At the r2SCAN ΔSCF on r2SCAN+rVV10 geometries level, a surface N atom (bonded to 3 Ga, and to Ru of the adsorbate; 0.1 Å below the adsorbate-free surface's top heavy atom) beside reacted RuO4 (split into O3Ru (on Ga and N) and O (on Ga)) on clean (10-10) surface of GaN (coverage 1.01 per nm²) (remark: its lab check passed, but had no case like this; other products may be lower) shows a N 1s BE (vs. E_vac of the adsorbate-free surface, one-point calibration to experiment) of 401.61 eV, a N 1s relative binding energy (substrate line set to zero) of -0.18 eV, an initial-state term of ΔEB(N 1s) relative to the substrate line of 0.02 eV and a core-hole screening contribution to the N 1s BE shift relative to the substrate signal of -0.20 eV.
According to hybrid DFT (HSE06), the (Va_Hf–Va_O) defect complex in baddeleyite-type HfO2 (on the O site with 3 Hf neighbours at a mean 2.08 Å, net spin 0 μB at charge 0 and 1 μB at charge -1, in a metastable form at charge 0) (remark: one charge is never the lowest (negative U); the carrier changes its orbital on the way; one vibration describes it poorly; from an extrapolated curve; such barriers missed their lab check, and real ones can be far lower) has a classical electron trapping barrier from configuration-coordinate potential energy curves, defect charge 0 before capture of 0.01 eV and a Marcus electron-capture barrier, q = 0 of 0.01 eV.